First-principles data

* Cs2Fe2HfO3(PO4)2 (R3): HSE06 formation energy -2.35 eV per atom
* Ru2VO4F2 (P4_2/mnm): r2SCAN+U mean atomic volume 10.9 Å³ per atom
* Fe2TiO5 (Cmc21): r2SCAN+U net magnetic moment μ 0.00 μB/atom
* SrNi4BeSi3 (Cmcm): r2SCAN net magnetic moment μ 0.00 μB/atom
* Rb7Mn2I11 (Pc): r2SCAN+U+rVV10 mean atomic volume 46.2 Å³ per atom
* Cr3Ge (P4/mmm): r2SCAN mass density 6.75 g/cm^3, energy above the lowest-energy combination of other phases 31 meV/atom, atomization energy per atom 3.56 eV per atom, density of states at the Fermi energy 0.49 per eV per atom; vs experiment: Cr3Ge (cubic, Pm-3n): density = 7.28 g/cm³
* SnIrTeSe6 (R-3): r2SCAN+rVV10 net magnetic moment μ 0.00 μB/atom
* Ni5Pt2 (C2/m), (111) surface: r2SCAN work function 4.66 eV
* RuSiO4 (Pmma): r2SCAN mass density 4.72 g/cm^3, energy above the lowest-energy combination of other phases 194 meV/atom, atomization energy per atom 5.63 eV per atom
* Rh24SiB23 (P-3m1): r2SCAN mean atomic volume 10.3 Å³ per atom
* PmP2O6Br (P21): r2SCAN+rVV10 (remark: 4f moments left out) net magnetic moment μ 0.00 μB/atom
* X1-gadolinium oxyorthosilicate (10-1) surface: r2SCAN surface formation energy 0.87 J/m²
* Pt2MoO7 (P21/c): r2SCAN formation energy -1.17 eV per atom
* Cr2RuS5 (C2/c): r2SCAN+rVV10 mass density 4.72 g/cm^3, energy above the lowest-energy combination of other phases 82 meV/atom
* Mg7Ga4 (P-6m2): r2SCAN calculated E_g 0.00 eV
* Sc3Si5 (Cmcm), no spin: r2SCAN mass density 3.34 g/cm^3, atomization energy per atom 5.01 eV per atom, density of states at the Fermi energy 0.45 per eV per atom
* Sc4CoPd3Bi4 (P-43m): r2SCAN+rVV10 (remark: the magnetic order is undecided) net magnetic moment μ 0.04 μB/atom
* Al2RuO5 (Pnnm): r2SCAN formation energy -2.39 eV per atom
* LaSi (Cmcm): r2SCAN (remark: the magnetic order is undecided) net magnetic moment μ 0.07 μB/atom
* Cu7O3 (Pmmm): r2SCAN formation energy -0.42 eV per atom
* Mn2MoN3 (Cm): r2SCAN energy of the lowest non-altermagnetic order relative to the lowest altermagnetic order -10.1 meV per magnetic atom
* Ti2CN4 (P3): r2SCAN+rVV10 net magnetic moment μ 0.00 μB/atom
* Al2SeF4 (Fmmm): r2SCAN+rVV10 calculated E_g 1.50 eV
* LaRuSiO5 (P-1): HSE06 calculated minimum direct energy gap 1.30 eV, mass density 5.93 g/cm^3
* Pt2In3Al2 (Immm): r2SCAN net magnetic moment μ 0.00 μB/atom
* NaFe4In2SbO12 (Pmna), (103) surface: r2SCAN+U (remark: may be polar) surface formation energy 1.28 J/m²
* Co3RhSi2 (P2_1/m), spin-unpolarized: r2SCAN mass density 8.42 g/cm^3, atomization energy per atom 5.18 eV per atom, density of states at the Fermi energy 0.898 per eV per atom
* Ca3FeO4 (Pmmm): r2SCAN maximum local magnetic moment 3.17 μB, magnetic polarization J 0.00 T, min(E_non-FM) − E_FM -142 meV per magnetic atom
* Li2HgO2 (R-3m): r2SCAN mean atomic volume 12.4 Å³ per atom
* La2Pd3Pb5 (Cmc2_1): r2SCAN modulus of rigidity 24 GPa, Young's modulus E 65 GPa
* K3Fe2GaO6 (P2_1): r2SCAN net magnetic moment μ 0.00 μB/atom
* Ti3CrMn2C (Fd-3m): r2SCAN mass density 5.58 g/cm^3, energy above the lowest-energy combination of other phases 19 meV/atom, atomization energy per atom 4.88 eV per atom, density of states at the Fermi energy 0.47 per eV per atom